Computed values

DFT-PBEsol gives tetragonal Na2PbGeS4 (I-42m, No. 121) a formation energy of -0.74 eV per atom. DFT-r2SCAN gives monoclinic Ba2CaPb3S6 (C2/m, No. 12) a hole conductivity effective mass (directional harmonic mean) of 0.421 m₀, a highest zone-center phonon frequency of the computed cell of 245.6 1/cm and a ΔH_mix relative to CaPbS2 (R-3m) and BaPbS2 (R-3m) of 11.16 meV per atom. r2SCAN+D3(BJ) predicts that InGa3P4 (P3m1) (remark: doubtful) has an average electronic part of the relative permittivity of 9.242 and a polarization-averaged long-wavelength refractive index of 3.040. DFT-r2SCAN predicts that orthorhombic K3AgCl4 (Cmmm, No. 65) (fixed K3NaCl4 cell) has a lowest Γ-point phonon frequency excluding acoustic modes (imaginary reported as negative) of 26.85 1/cm, an average electronic part of the relative permittivity of 2.585 and a polarization-averaged long-wavelength refractive index of 1.608. AM05 predicts that monoclinic Ga2PbTe4 (C2/m, No. 12) (remark: doubtful: it includes the strain energy of another functional's geometry) has a formation energy of -0.21 eV per atom. r2SCAN+rVV10 predicts that tetragonal Au2Cu2SnIn (I4mm, No. 107) has a mean atomic volume of 17.6 Å³/atom. DFT-r2SCAN predicts that tetragonal CdAg2ZrS4 (I-4, No. 82) (fixed CdAg2TiS4 cell) (remark: without LO-TO splitting) has a highest-frequency Γ mode without LO–TO splitting of 378 1/cm. DFT-HSE06 gives epsilon-Ti2N (P42/mnm) (remark: without LO-TO splitting) a highest-frequency Γ mode without LO–TO splitting of 661 1/cm.